r2SCAN+SOC predicts that Nb4N5 (I4/m, tetragonal) (-0.75% uniaxial strain along [100]) has a density of states within about 0.2 eV of the Fermi level of 0.198 states/eV per atom. HSE06 predicts that LaNi2SbAs (Cmcm) has a density of states within about 0.2 eV of the Fermi level of 0.303 states/eV per atom. LDA predicts that GeTe2 (germanium ditelluride) (I4/mmm, tetragonal) (remark: doubtful) has a density of states within about 0.2 eV of the Fermi level of 0.440 states/eV per atom. OFR2 predicts that ZrV4W (F-43m) (at 9 GPa) has a density of states within about 0.2 eV of the Fermi level of 1.367 states/eV per atom. PBEsol gives Ge3Si2C (P3m1, trigonal) (-0.5% biaxial strain in the (10-10) plane) a density of states within about 0.2 eV of the Fermi level of 0.090 states/eV per atom, an energy relative to the unstrained cell of 0.557 meV/atom and a mean in-plane stress, positive in tension of -1.007 GPa. r2SCAN+SOC gives ScPt2Ag (I4/mmm) a density of states within about 0.2 eV of the Fermi level of 0.318 states/eV per atom and a mean Fermi velocity of 6.231 10⁵ m/s. WC predicts that TiPtAl2 (P4/mmm, tetragonal) (on the lattice of TiCuAl2) has a density of states within about 0.2 eV of the Fermi level of 0.502 states/eV per atom and a mean Fermi velocity of 4.743 10⁵ m/s. HISS gives Li3Tl (Fm-3m, cubic) (-0.5% biaxial strain in the (111) plane) a density of states within about 0.2 eV of the Fermi level of 0.333 states/eV per atom, a mean Fermi velocity of 9.972 10⁵ m/s, an energy relative to the unstrained cell of 0.193 meV/atom and a mean in-plane stress, positive in tension of -0.323 GPa. rVV10 gives Nb5VMo2 (C2, monoclinic) a density of states within about 0.2 eV of the Fermi level of 1.044 states/eV per atom. HSE06 predicts that CaRu2SiP (I4mm, tetragonal) (on the lattice of SrRu2SiP) has a density of states within about 0.2 eV of the Fermi level of 0.400 states/eV per atom. optB88-vdW gives vanadium aluminium carbide MAX phase (+4.5% uniaxial strain along [1-100]) a density of states within about 0.2 eV of the Fermi level of 0.635 states/eV per atom, an energy relative to the unstrained cell of 20.24 meV/atom and a uniaxial stress, positive in tension of 11.60 GPa. PBEsol gives NbRh (P2/m) (at 3 GPa) a density of states within about 0.2 eV of the Fermi level of 0.979 states/eV per atom. PBEsol gives AgCuZn2 (Pmm2, orthorhombic) a density of states within about 0.2 eV of the Fermi level of 0.258 states/eV per atom, a mean Fermi velocity of 11.76 10⁵ m/s, a shear modulus (Hill average) of 30.51 GPa, a Young's modulus (Hill average) of 84.58 GPa, a Drude plasma energy (mean over directions) of 9.008 eV and a resistivity times mean free path, ρλ (mean over directions) of 7.888 10⁻¹⁶ Ω m². TM predicts that AlZrTa (Cmme, orthorhombic) has a density of states within about 0.2 eV of the Fermi level of 1.069 states/eV per atom. r2SCAN+D3(BJ) gives TiPtSe4 (P-3m1, trigonal) a density of states within about 0.2 eV of the Fermi level of 0.226 states/eV per atom. HSE06 predicts that TaVAl2 (P4/mmm, tetragonal) has a density of states within about 0.2 eV of the Fermi level of 0.352 states/eV per atom and a mean Fermi velocity of 4.434 10⁵ m/s. HISS gives Zr2Co2NiPd (C2/m) a density of states within about 0.2 eV of the Fermi level of 0.686 states/eV per atom. PBEsol+SOC predicts that Pt5Ag3 (Cmmm) has a density of states within about 0.2 eV of the Fermi level of 0.919 states/eV per atom. MS2 predicts that Sc3IrRh2Ga3 (P-62m, hexagonal) (remark: doubtful) has a density of states within about 0.2 eV of the Fermi level of 0.590 states/eV per atom. LDA predicts that TiZrGeSe6 (R3, rhombohedral) has a density of states within about 0.2 eV of the Fermi level of 0.425 states/eV per atom. r2SCAN-L gives Ba3ZnO (Pm-3m, cubic) (on the lattice of Ca3ZnO) a density of states within about 0.2 eV of the Fermi level of 0.982 states/eV per atom. rMS-RPBEl predicts that LaNiAl3 (I-4m2, tetragonal) (on the lattice of LaNiGa3) has a density of states within about 0.2 eV of the Fermi level of 0.537 states/eV per atom. optB86b-vdW predicts that Zr3VIn2C2 (P3m1, trigonal) has a density of states within about 0.2 eV of the Fermi level of 0.409 states/eV per atom. SOGGA11 gives V3B4 (Immm, orthorhombic) (+2% uniaxial strain along [100]) a density of states within about 0.2 eV of the Fermi level of 0.473 states/eV per atom, an energy relative to the unstrained cell of 5.521 meV/atom and a uniaxial stress, positive in tension of 10.08 GPa. PBEsol gives Ni2Au (I4/mmm) a density of states within about 0.2 eV of the Fermi level of 1.488 states/eV per atom, a mean Fermi velocity of 2.284 10⁵ m/s, a spin polarisation near the Fermi level of -75.22 %, a shear modulus (Hill average) of 58.83 GPa, a Young's modulus (Hill average) of 160.8 GPa and an elastic constant C11 of 272.3 GPa. LDA predicts that BaZn2Si2 (I4/mmm) has a density of states within about 0.2 eV of the Fermi level of 0.178 states/eV per atom. PBEsol gives MoIr (Cmmm) a density of states within about 0.2 eV of the Fermi level of 0.824 states/eV per atom and a mean Fermi velocity of 4.017 10⁵ m/s. HSEsol gives In3GaPSb3 (R3m, rhombohedral) a density of states within about 0.2 eV of the Fermi level of 0.021 states/eV per atom. MS2 gives MgZrIrNi (F-43m, cubic) a density of states within about 0.2 eV of the Fermi level of 0.619 states/eV per atom and a mean Fermi velocity of 4.690 10⁵ m/s. HSE06 gives NbIr3 (Pm-3m, cubic) (+2.25% biaxial strain in the (001) plane, other dimensions held) a density of states within about 0.2 eV of the Fermi level of 0.250 states/eV per atom, a mean Fermi velocity of 7.810 10⁵ m/s, an energy relative to the unstrained cell of 36.14 meV/atom and a mean in-plane stress, positive in tension of 16.61 GPa. r2SCAN-L gives TaVGa (Imma) (-1% biaxial strain in the (100) plane) a density of states within about 0.2 eV of the Fermi level of 0.709 states/eV per atom. PBEsol gives Ti3C2 (R-3c) (on the lattice of Mo3C2) a density of states within about 0.2 eV of the Fermi level of 0.589 states/eV per atom.